Formula & Symmetry & System & Theory & Remark & top zone-centre optical mode [1/cm] \\
\hline
Cs$_{2}$MnCl$_{5}$Br & I4mm, #107 & - & PBEsol & without LO-TO splitting & 336 \\
AuPt$_{2}$Zn & I-4m2, #119 & -2% biaxial strain in the (001) plane & MACE-MPA-0 (machine-learned potential) & without LO-TO splitting & 157 \\
KMg$_{4}$Sb$_{3}$ & R-3m, #166 & - & r2SCAN & without LO-TO splitting & 310 \\
HfScIn & P4/nmm, #129 & - & r2SCAN & without LO-TO splitting & 202 \\
Mg$_{2}$HfO$_{4}$ & C2/m, #12 & - & PBEsol & without LO-TO splitting & 717 \\
Al$_{5}$P$_{2}$AsN$_{2}$ & I-4m2, #119 & at 3 GPa & PBEsol & without LO-TO splitting & 633 \\
RhPdAs & F-43m, #216 & - & vdW-DF3-opt1 & without LO-TO splitting & 220 \\
YHfIr$_{2}$Al & I-4m2, #119 & on the lattice of YTiIr2Al & HSE06 & without LO-TO splitting & 371 \\